Task: estimate the r2SCAN+rVV10 result for Bi₄As₃S (Pm).
Answer: imaginary dielectric function ε_2 (interband only) at 0.5 eV 82, imaginary dielectric function ε_2 (interband only) at 0.75 eV 35, imaginary dielectric function ε_2 (interband only) at 1 eV 21, imaginary dielectric function ε_2 (interband only) at 1.25 eV 35, imaginary dielectric function ε_2 (interband only) at 1.5 eV 57 and imaginary dielectric function ε_2 (interband only) at 2 eV 54

Task: estimate the DFT-r2SCAN result for Sc₆MgSn (P4/mmm).
Answer: imaginary dielectric function ε_2 (interband only) at 3 eV 9.8 and imaginary dielectric function ε_2 (interband only) at 5 eV 7.8

Q: What does DFT-r2SCAN give for VMnRu₂ (P4/mmm)?
A: The imaginary dielectric function ε_2 (interband only) at 3 eV is 27 and the imaginary dielectric function ε_2 (interband only) at 5 eV is 11.

Task: estimate the DFT-r2SCAN result for Y6RuPd5 (Cmmm).
Answer: imaginary dielectric function ε_2 (interband only) at 0.5 eV 52, imaginary dielectric function ε_2 (interband only) at 0.75 eV 23, imaginary dielectric function ε_2 (interband only) at 1 eV 17, imaginary dielectric function ε_2 (interband only) at 1.25 eV 15, imaginary dielectric function ε_2 (interband only) at 1.5 eV 14 and imaginary dielectric function ε_2 (interband only) at 2 eV 10

Task: estimate the DFT-r2SCAN result for Sr₂Ni₃Ge₂ (Pmma).
Answer: imaginary dielectric function ε_2 (interband only) at 0.5 eV 54, imaginary dielectric function ε_2 (interband only) at 0.75 eV 28, imaginary dielectric function ε_2 (interband only) at 1 eV 23, imaginary dielectric function ε_2 (interband only) at 1.25 eV 27, imaginary dielectric function ε_2 (interband only) at 1.5 eV 22 and imaginary dielectric function ε_2 (interband only) at 2 eV 13

Task: estimate the DFT-r2SCAN result for Hf₅Co₂Pt (I4/mcm).
Answer: imaginary dielectric function ε_2 (interband only) at 3 eV 15 and imaginary dielectric function ε_2 (interband only) at 5 eV 10

Q: What does DFT-r2SCAN give for half-Heusler MgCuBi?
A: The imaginary dielectric function ε_2 (interband only) at 0.5 eV is 0.37, the imaginary dielectric function ε_2 (interband only) at 0.75 eV is 3.6, the imaginary dielectric function ε_2 (interband only) at 1 eV is 9.5, the imaginary dielectric function ε_2 (interband only) at 1.25 eV is 16, the imaginary dielectric function ε_2 (interband only) at 1.5 eV is 20 and the imaginary dielectric function ε_2 (interband only) at 2 eV is 14.

Q: What does DFT-r2SCAN give for Li5Au2Tl (I4/mmm)?
A: The imaginary dielectric function ε_2 (interband only) at 3 eV is 2.7 and the imaginary dielectric function ε_2 (interband only) at 5 eV is 1.8.

Q: What does DFT-r2SCAN give for La₂Cu₂Si (Cmmm)?
A: The imaginary dielectric function ε_2 (interband only) at 3 eV is 11 and the imaginary dielectric function ε_2 (interband only) at 5 eV is 7.3.

Task: estimate the DFT-r2SCAN result for WCr₂Ni₉ (P4/mmm).
Answer: imaginary dielectric function ε_2 (interband only) at 0.5 eV 99, imaginary dielectric function ε_2 (interband only) at 0.75 eV 66, imaginary dielectric function ε_2 (interband only) at 1 eV 47, imaginary dielectric function ε_2 (interband only) at 1.25 eV 40, imaginary dielectric function ε_2 (interband only) at 1.5 eV 38 and imaginary dielectric function ε_2 (interband only) at 2 eV 38

Task: estimate the DFT-r2SCAN result for Zr6CuAl (I4/mmm).
Answer: imaginary dielectric function ε_2 (interband only) at 3 eV 14 and imaginary dielectric function ε_2 (interband only) at 5 eV 9.1

Q: What does DFT-r2SCAN give for Zr₂MnFe (P4/mmm)?
A: The imaginary dielectric function ε_2 (interband only) at 3 eV is 15 and the imaginary dielectric function ε_2 (interband only) at 5 eV is 11.

Q: What does r2SCAN+rVV10 give for Ca₃Zn₂Sb₄ (C2/m)?
A: The imaginary dielectric function ε_2 (interband only) at 0.5 eV is 22, the imaginary dielectric function ε_2 (interband only) at 0.75 eV is 17, the imaginary dielectric function ε_2 (interband only) at 1 eV is 19, the imaginary dielectric function ε_2 (interband only) at 1.25 eV is 14, the imaginary dielectric function ε_2 (interband only) at 1.5 eV is 14 and the imaginary dielectric function ε_2 (interband only) at 2 eV is 11.

Task: estimate the DFT-r2SCAN result for MgAg₆Ga₂ (C2/m).
Answer: imaginary dielectric function ε_2 (interband only) at 3 eV 7.9 and imaginary dielectric function ε_2 (interband only) at 5 eV 3.3

Task: estimate the DFT-r2SCAN result for Nd2AuP3 (Pnma).
Answer: imaginary dielectric function ε_2 (interband only) at 0.5 eV 12, imaginary dielectric function ε_2 (interband only) at 0.75 eV 14, imaginary dielectric function ε_2 (interband only) at 1 eV 14, imaginary dielectric function ε_2 (interband only) at 1.25 eV 13, imaginary dielectric function ε_2 (interband only) at 1.5 eV 15 and imaginary dielectric function ε_2 (interband only) at 2 eV 15

Q: What does DFT-r2SCAN give for Pd₅Al₆ (Immm)?
A: The imaginary dielectric function ε_2 (interband only) at 3 eV is 9.1 and the imaginary dielectric function ε_2 (interband only) at 5 eV is 6.4.